Computed values

## α-aluminum oxide, gallium incorporated on the aluminum sublattice paired with interstitial oxygen (Ga_Al–O_i), charge -1, spin 1/2, about C1 symmetry, nucleus: O with 4 Al at 1.83 to 1.99 Å, 2.18 Å from the atom with the most spin
HSE06 hybrid DFT results
remark: this charge is never the stable one
net p spin on the atom (in its PAW sphere): 0.032 electrons

## ferroelectric orthorhombic hafnia, aluminum incorporated on the hafnium sublattice paired with the oxygen vacancy (AlHf–VO), charge 0, spin 1/2, on the O site with 4 Hf at a mean 2.18 Å, about C1 symmetry, nucleus: O with 4 Hf at 2.12 to 2.22 Å, 2.21 Å from the atom with the most spin
HSE06 hybrid DFT results
remark: the electron may be partly the host's own
net p spin on the atom (in its PAW sphere): 0.013 electrons

## baddeleyite (zirconium dioxide), lanthanum incorporated on the zirconium sublattice paired with silicon incorporated on the zirconium sublattice (LaZr–SiZr), charge 0, spin 1/2, about C1 symmetry, nucleus: O with 1 O at 2.13 Å and 3 Zr at 2.19 to 2.27 Å, with the most spin
HSE06 hybrid DFT results
remark: a lower, rearranged state exists
net p spin on the atom (in its PAW sphere): 0.593 electrons